Simulation summary

r²SCAN predicts that SiO2 (P3121) (α-quartz structure, in compression along [0001], other stresses relaxed) has a transverse strain perpendicular to the loading direction and to [2-1-10] at 12% compressive strain of 4.1 %.

r²SCAN gives Ir (Fm-3m) (in compression along [100], other stresses relaxed) a transverse strain perpendicular to the loading direction and to [010] at 0.8% compressive strain of 0.2 %, a transverse strain perpendicular to the loading direction and to [010] at 2% compressive strain of 0.6 %, a transverse strain perpendicular to the loading direction and to [010] at 4% compressive strain of 1.3 %, a transverse strain perpendicular to the loading direction and to [010] at 6% compressive strain of 2.0 % and a transverse strain perpendicular to the loading direction and to [010] at 8% compressive strain of 2.9 %.

r²SCAN predicts that Al (Fm-3m, No. 225) (tensile loading in the [210] direction, uniaxial stress state) has a transverse strain ε_[001] under an applied tensile strain of 1% of -0.3 %, a transverse strain ε_[001] under an applied tensile strain of 2.5% of -0.8 %, a transverse strain ε_[001] under an applied tensile strain of 5% of -1.6 %, a transverse strain ε_[001] under an applied tensile strain of 7.5% of -2.5 %, a transverse strain ε_[001] under an applied tensile strain of 10% of -3.7 % and a transverse strain ε_[001] under an applied tensile strain of 12.5% of -5.0 %.

r²SCAN predicts that an ordered alloy with Cd substituting for 1 of 8 Al atoms in AlN (P63mc, No. 186) (hexagonal wurtzite, P3m1-symmetric Al7CdN8 cell with no net charge, stretched along [0001], free of lateral and shear stress) has a lateral strain normal to both the tensile axis and [2-1-10] at 13.8% elongation of -1.9 %.

r²SCAN gives Rh (Fm-3m, No. 225) (constant hydrostatic P = −2 GPa, tension ∥ [100], other σ_ij relaxed, σ and ε referenced to the state under P alone) (remark: run without spin, though a magnetic state lies lower at the highest stress) a transverse strain ε_[010] under an applied tensile strain of 1% of -0.3 %, a transverse strain ε_[010] under an applied tensile strain of 2.5% of -0.7 %, a transverse strain ε_[010] under an applied tensile strain of 5% of -1.3 %, a transverse strain ε_[010] under an applied tensile strain of 7.5% of -1.9 % and a transverse strain ε_[010] under an applied tensile strain of 10% of -2.4 %.

r²SCAN predicts that C (Fd-3m, No. 227) (uniaxial tension along [100] superimposed on a constant hydrostatic pressure of 8 GPa, other stress components relaxed, stress and strain relative to the hydrostatic state) has a transverse strain ε_[010] under an applied tensile strain of 1% of -0.1 %, a transverse strain ε_[010] under an applied tensile strain of 2.5% of -0.2 %, a transverse strain ε_[010] under an applied tensile strain of 5% of -0.4 %, a transverse strain ε_[010] under an applied tensile strain of 7.5% of -0.5 %, a transverse strain ε_[010] under an applied tensile strain of 10% of -0.6 % and a transverse strain ε_[010] under an applied tensile strain of 12.5% of -0.6 %.

r²SCAN predicts that InP (F-43m) (in compression along [111], other stresses relaxed) has a transverse strain perpendicular to the loading direction and to [1-10] at 0.8% compressive strain of 0.2 %, a transverse strain perpendicular to the loading direction and to [1-10] at 2% compressive strain of 0.5 %, a transverse strain perpendicular to the loading direction and to [1-10] at 4% compressive strain of 1.0 %, a transverse strain perpendicular to the loading direction and to [1-10] at 6% compressive strain of 1.5 %, a transverse strain perpendicular to the loading direction and to [1-10] at 8% compressive strain of 2.0 % and a transverse strain perpendicular to the loading direction and to [1-10] at 10% compressive strain of 2.6 %.

r²SCAN predicts that Si (Fd-3m, No. 227) (constant hydrostatic P = −2 GPa, tension ∥ [100], other σ_ij relaxed, σ and ε referenced to the state under P alone) has a transverse strain ε_[010] under an applied tensile strain of 1% of -0.2 %, a transverse strain ε_[010] under an applied tensile strain of 2.5% of -0.6 %, a transverse strain ε_[010] under an applied tensile strain of 5% of -1.1 %, a transverse strain ε_[010] under an applied tensile strain of 7.5% of -1.5 %, a transverse strain ε_[010] under an applied tensile strain of 10% of -1.9 % and a transverse strain ε_[010] under an applied tensile strain of 12.5% of -2.2 %.

r²SCAN predicts that an ordered alloy with C substituting for 1 of 8 Ga atoms in GaAs (F-43m, No. 216) (electrically neutral F-43m cell of Ga7CAs8, tensile test along [111], fully relaxed apart from the imposed strain) (remark: run without spin, though a magnetic state lies lower at the highest stress) has a lateral strain normal to both the tensile axis and [1-10] at 1% elongation of -0.2 %, a lateral strain normal to both the tensile axis and [1-10] at 2.5% elongation of -0.5 %, a lateral strain normal to both the tensile axis and [1-10] at 5% elongation of -1.0 %, a lateral strain normal to both the tensile axis and [1-10] at 6.2% elongation of -1.3 %, a lateral strain normal to both the tensile axis and [1-10] at 7.5% elongation of -1.5 % and a lateral strain normal to both the tensile axis and [1-10] at 10% elongation of -1.8 %.

r²SCAN gives Ge (Fd-3m, No. 227) (constant hydrostatic P = −2 GPa, tension ∥ [100], other σ_ij relaxed, σ and ε referenced to the state under P alone) a lateral strain normal to both the tensile axis and [010] at 15% elongation of -2.1 %, a lateral strain normal to both the tensile axis and [010] at 17.5% elongation of -2.3 %, a lateral strain normal to both the tensile axis and [010] at 20% elongation of -2.5 %, a lateral strain normal to both the tensile axis and [010] at 22.5% elongation of -2.8 %, a lateral strain normal to both the tensile axis and [010] at 25% elongation of -2.9 % and a lateral strain normal to both the tensile axis and [010] at 27.5% elongation of -3.3 %.

r²SCAN gives GaN (P63mc, No. 186) (B4 structure, tensile axis ∥ [2-1-10], uniaxial stress state) a transverse strain ε_[0001] under an applied tensile strain of 15% of -2.6 %, a transverse strain ε_[0001] under an applied tensile strain of 17.5% of -3.1 %, a transverse strain ε_[0001] under an applied tensile strain of 20% of -3.6 %, a transverse strain ε_[0001] under an applied tensile strain of 22.5% of -4.1 %, a transverse strain ε_[0001] under an applied tensile strain of 25% of -4.6 % and a transverse strain ε_[0001] under an applied tensile strain of 26.4% of -5.0 %.

r²SCAN predicts that TiN (Fm-3m) (in compression along [100], other stresses relaxed) has a transverse strain along [010] at 0.8% compressive strain of 0.1 %, a transverse strain along [010] at 2% compressive strain of 0.4 %, a transverse strain along [010] at 4% compressive strain of 0.8 %, a transverse strain along [010] at 6% compressive strain of 1.3 %, a transverse strain along [010] at 8% compressive strain of 1.7 % and a transverse strain along [010] at 10% compressive strain of 2.3 %.

r²SCAN predicts that NiAl (Pm-3m) (in tension along [110], other stresses relaxed) has a lateral strain normal to both the tensile axis and [001] at 1% elongation of 0.1 %, a lateral strain normal to both the tensile axis and [001] at 2.5% elongation of 0.3 %, a lateral strain normal to both the tensile axis and [001] at 5% elongation of 0.6 % and a lateral strain normal to both the tensile axis and [001] at 7.5% elongation of 0.8 %.

r²SCAN gives Ti (P63/mmc, No. 194) (tensile loading in the [10-10] direction, uniaxial stress state) (remark: in r2SCAN the structure is unstable, or nearly so, even before it's strained; run without spin, though a magnetic state lies lower at the highest stress) a lateral strain normal to both the tensile axis and [-12-10] at 15% elongation of -7.2 %, a lateral strain normal to both the tensile axis and [-12-10] at 17.5% elongation of -9.0 %, a lateral strain normal to both the tensile axis and [-12-10] at 20% elongation of -10.6 %, a lateral strain normal to both the tensile axis and [-12-10] at 22.5% elongation of -12.4 % and a lateral strain normal to both the tensile axis and [-12-10] at 25% elongation of -14.3 %.

r²SCAN gives Ta (Im-3m, No. 229) (uniaxial tension along [111] superimposed on a constant hydrostatic pressure of 4 GPa, other stress components relaxed, stress and strain relative to the hydrostatic state) (remark: the structure may change to another form before the highest stress; past the first instability in r2SCAN) a transverse strain ε_[1-10] under an applied tensile strain of 37.5% of -8.9 %, a transverse strain ε_[1-10] under an applied tensile strain of 40% of -9.4 % and a transverse strain ε_[1-10] under an applied tensile strain of 42.5% of -10.1 %.

r²SCAN gives RuAl (Pm-3m, No. 221) (tensile loading in the [111] direction, uniaxial stress state) (remark: run without spin, though a magnetic state lies lower at the highest stress; past the first instability in r2SCAN) a lateral strain normal to both the tensile axis and [1-10] at 30% elongation of -7.2 %.